Simulation summary

PBE0-D3(BJ) gives the gas-phase reaction Ti(NMe2)(OMe)3 → Ti(NMe2)(OMe)2 + OMe a Ti-O distance to the leaving ligand in the reactant of 1.799 Å, a total Wiberg-Mayer bond order to the leaving ligand of 0.94, a relaxed force constant of the bond that breaks of 345 N/m, a Bader charge on the leaving ligand in the reactant of -0.60 e and an electronic dissociation energy to unrelaxed fragments of 453 kJ/mol.
r2SCAN-D4//ωB97X-D3(BJ) predicts that the reactant complex of the gas-phase reaction Ru(EtCp)(dmpd) + Si(OH)(NH2)3 → Ru(OSi(NH2)3)(dmpd) + EtCpH (singlet; second reactant: a molecular model of a silanol on nitride; surface modeled: silicon nitride; EtCpH: 1-ethylcyclopentadiene, dmpd: 2,4-dimethylpentadienyl) (remark: not checked against measurements) has an enthalpy at 298 K relative to the separated reactants of -34.2 kJ/mol.
r2SCAN predicts that interstitial nitrogen neighboring an antimony substitutional in diamond cubic Si (N↑ − N↓ equivalent to 0 μB at q = +2 and 1 μB at q = +1) (remark: one charge would lose its carrier to a band; such values missed their lab check) has an emission width at 0 K (electron capture at charge +2) of 0.06 eV.
DD-r2SCAN predicts that interstitial fluorine in monoclinic InGaZnO4 [P2/m, No. 10] (cation-ordered cell, M = 3 μB at charge +2, M = 2 μB at charge +1, metastable structure in charge state +1) (remark: the same atoms are lower as another defect) has a mass-weighted displacement ΔQ between the charge states (+2/+1) of 3.73 amu^½ Å and a largest displacement of an atom between the charge states (+2/+1) of 0.28 Å.